- monoclinic NiRhSe₄ in P2/m: r2SCAN+rVV10 ε2 at 0.5 eV excluding the intraband (Drude) term 48, ε2 at 0.75 eV excluding the intraband (Drude) term 42, ε2 at 1 eV excluding the intraband (Drude) term 35, ε2 at 1.25 eV excluding the intraband (Drude) term 29, ε2 at 1.5 eV excluding the intraband (Drude) term 27, ε2 at 2 eV excluding the intraband (Drude) term 21
- C8H8DyNO9 in P-1: r2SCAN+rVV10 H–O nearest-neighbor distance 0.97 Å, N–H nearest-neighbor distance 1.03 Å, H–C nearest-neighbor distance 1.08 Å, C–O nearest-neighbor distance 1.25 Å, dNN(C–C) 1.37 Å, Dy–O nearest-neighbor distance 2.29 Å
- orthorhombic HfCoAl₄ in Pmma: DFT (r2SCAN) magnitude of the Co quadrupole coupling constant 27.4 MHz, highest zero-field quadrupole resonance frequency of the Co nuclei 5.86 MHz
- Sc6As2S in C2/m: DFT (r2SCAN) slope of ln(magnetic moment) vs. ln(volume) 1.44, bulk modulus of elasticity 80.9 GPa